DFT results

Task: estimate the r2SCAN+rVV10 result for an isolated SnO2(001) slab of 4 cation planes built from the α-PbO2-like Pbcn phase (indexing cell: 4.7 × 5.7 × 5.2 Å, adsorbates: none) (remark: not checked against measurements; it may have no barrier to the lower form; only metastable).
Answer: average Bader charge per cation in cation layer 1 from each surface, both sides averaged 2.47 e and average Bader charge per cation in cation layer 2 from each surface, both sides averaged 2.59 e